When an In atom (neighbours O at 2.07, 2.10, 2.17, 2.17 and 2.18 Å; nearest metal Ga at 3.02 Å; 4.96 Å from the defect) at an O vacancy holding one H (charge 0; as H on metal; the missing O was bonded to 3 In and 1 Zn; nearest metals Zn at 1.8 Å, In at 2.2 Å, In at 2.4 Å, In at 2.4 Å and Ga at 3.7 Å) in glassy InGaZnO₄ is calculated with r2SCAN (remark: not checked against measurements; a learned potential made the glass; it may ionize in a larger cell; this method's Ga and In couplings were 30 to 70% too small in two measured radicals; the isotropic part lacks core polarization; this form is never the stable one in HSE06), the isotropic hyperfine interaction with the indium-115 nucleus is 103 MHz, the ¹¹⁵In HFCC (smallest-magnitude principal component) is 100 MHz, the intermediate-magnitude principal value of the ¹¹⁵In hyperfine tensor is 100 MHz and the largest-magnitude eigenvalue of the In-115 hyperfine matrix is 110 MHz.